When B2 VRu (Pm-3m) (+3% uniaxial strain along [111]) is calculated with OFR2, the density of states within about 0.2 eV of the Fermi energy is 1.643 states/eV per atom, the mean Fermi speed is 2.954 10⁵ m/s, the elastic strain energy is 9.444 meV/atom and the uniaxial stress (tension positive) is 7.552 GPa.

We ran HISS on Ba2Y2LiAg3 (I4mm) (-0.5% uniaxial strain along [001]) and found that its density of states within about 0.2 eV of the Fermi energy is 0.760 states/eV per atom, its elastic strain energy is 0.079 meV/atom and its uniaxial stress (tension positive) is -0.261 GPa.

We ran PBEsol on Mg4IrNiIn2 (P-6m2) and found that its density of states within about 0.2 eV of the Fermi energy is 0.541 states/eV per atom, its isotropic shear modulus μ (Hill approximation) is 30.51 GPa, its isotropic Young's modulus in the Voigt–Reuss–Hill (VRH) scheme is 81.46 GPa, its elastic stiffness constant C11 is 147.2 GPa, its elastic stiffness constant C12 is 94.80 GPa and its elastic stiffness constant C13 is 37.98 GPa.

We ran LDA (VWN) on Ti3RuZn4 (P4/mmm) and found that its density of states within about 0.2 eV of the Fermi energy is 0.900 states/eV per atom.

We ran OFR2 on MoHf2C3 (P3m1) and found that its density of states within about 0.2 eV of the Fermi energy is 0.633 states/eV per atom.

We ran HSE06 on MgLaScCd (F-43m) (+1% uniaxial strain along [100]) and found that its density of states within about 0.2 eV of the Fermi energy is 0.853 states/eV per atom, its mean Fermi speed is 3.104 10⁵ m/s, its elastic strain energy is 0.598 meV/atom and its uniaxial stress (tension positive) is 0.723 GPa.

We ran rev-vdW-DF2 on Hf4GeC2P (P-6m2) and found that its density of states within about 0.2 eV of the Fermi energy is 0.312 states/eV per atom.

We ran LDA on InCuSe2 (R-3m) and found that its density of states within about 0.2 eV of the Fermi energy is 0.112 states/eV per atom.

When MoIrGe (F-43m) is calculated with HISS+SOC, the density of states within about 0.2 eV of the Fermi energy is 0.634 states/eV per atom and the mean Fermi speed is 4.014 10⁵ m/s.

We ran r²SCAN on ZrPtCuAl (F-43m) and found that its density of states within about 0.2 eV of the Fermi energy is 0.340 states/eV per atom, its mean Fermi speed is 3.911 10⁵ m/s, its direction-averaged ωp is 2.839 eV and its (ρλ)_avg over directions is 24.58 10⁻¹⁶ Ω m².

We ran r²SCAN on TiRu5Si4 (P4/mmm) and found that its density of states within about 0.2 eV of the Fermi energy is 0.268 states/eV per atom.

We ran r²SCAN on Sc2MnNi2Sn (P-3m1) and found that its density of states within about 0.2 eV of the Fermi energy is 0.499 states/eV per atom, its spin polarisation of the electronic states near the Fermi level is 13.34 % and its maximum local spin moment is 4.122 μ_B.